Simulation summary

Calculations on KNaEuTaO₅ (space group P4/nmm) with DFT-r2SCAN yield a magnetization M of 0.00 Bohr magnetons per atom.
With r²SCANh, we obtain for Li₂BaGeS₄ (space group I4̄2m) a magnetization M of 0.00 Bohr magnetons per atom.
Calculations on KNaCdTe₂ (space group P3m1) with DFT-r2SCAN yield a magnetization M of 0.00 Bohr magnetons per atom.
Calculations on NaSiAsO₅ (space group C2/c) with DFT-r2SCAN yield a magnetization M of 0.00 Bohr magnetons per atom.